Computed values

a Si dangling bond (backed by two Si and one O) near the interface of HfO2/SiO2 on Si(001) (0.6 Å into the Si from interface 1, the upper (001) face of Si against SiO2, total charge 0, reaction: Si• + HF → Si-F + H) was studied in LC-ωPBE (remark: one path at one site in one model; not checked against measurements), where its reaction energy from separated reactants to separated products equals -0.19 eV.
Within r2SCAN+rVV10, a Si dangling bond (backed by three Si, a centre of the Pb family) near the interface of Si4O5N2 on Si(001) (0.9 Å into the Si from interface 1, total charge 0, reaction: Si• + H2 → Si-H + H) (remark: one path at one site in one model; the same calculation in HSE06 missed its lab check) is found to have a reaction energy from separated reactants to separated products of 1.44 eV.
a Si dangling bond (three O back-bonds) near the interface of nitrided SiO2 on Si0.75Ge0.25(110), the Si0.75Ge0.25 being strained to Si (6.1 Å into the amorphous SiO2 from interface 1, total charge 0, reaction: Si• + HF → Si-F + H) was studied in RPBE (remark: one path at one site in one model; not checked against measurements), where its reaction energy from separated reactants to separated products equals -0.63 eV.
Within LC-ωPBE, a threefold-coordinated Ge with a dangling bond, bonded to two Ge and one Si, near the interface of SiO2 on strain-relaxed Si0.25Ge0.75(001) (0.5 Å into the Si0.25Ge0.75 from interface 2, total charge 0, reaction: Ge• + H2 → Ge-H + H) (remark: one path at one site in one model; the same calculation in HSE06 missed its lab check) is found to have a reaction energy from separated reactants to separated products of 1.10 eV.
A Si dangling bond (backed by three Si, a centre of the Pb family) near the interface of Si(001) surface covered with SiO2 (0.9 Å into the Si from interface 1, total charge 0, reaction: Si• + H2 → Si-H + H) was studied in HISS (remark: one path at one site in one model; the same calculation in HSE06 missed its lab check), where its reaction energy from separated reactants to separated products equals 0.99 eV.
Within HISS, near-interface Si dangling bond (back bonds: 2 Si, 1 O) in Al2O3 on Si(001) (0.6 Å into the Si from interface 2, the lower (001) face of Si against Al2O3, total charge 0, reaction: Si• + HF → Si-F + H) (remark: one path at one site in one model; an end point may not be fully relaxed; not checked against measurements) is found to have a reaction energy from separated reactants to separated products of -0.24 eV.
unsaturated Si bond on an Si atom bonded to one Ge, one O and one Si near the interface of HfO2/SiO2 on Si0.75Ge0.25(001) with the in-plane lattice constant of Si (0.6 Å into the Si0.75Ge0.25 from interface 1, the upper (001) face of Si0.75Ge0.25 against SiO2, total charge 0, reaction: Si• + H2 → Si-H + H) was studied in HISS (remark: one path at one site in one model; the same calculation in HSE06 missed its lab check), where its reaction energy from separated reactants to separated products equals 0.93 eV.